Calculations on an O atom (neighbours Zn at 1.97 Å (which has 4 O), In at 2.07 Å (5 O), Zn at 2.07 Å (4 O), In at 2.20 Å (5 O)) in amorphous InGaZnO4 (cooled at 270 K/ps) (defect-free, quenched sample 5, 1 eV broadening, energy scale calibrated to ZnO's measured peak) with LAK with a full core hole on r2SCAN geometries (remark: not checked against measurements; a learned potential made the glass) yield an O K-edge σ_abs at peak 1 of 3 of 0.94 Mb, a σ_peak (O K-edge, 2nd of 3 peaks) of 1.18 Mb and an O K-edge XAS peak height (absolute cross section, 3rd of 3 peaks) of 0.38 Mb.